Simulation summary

Formula; Symmetry; Theory; Volume per atom [Å^3/atom]
Cs2KRbAu2P2; Pm; LDA; 30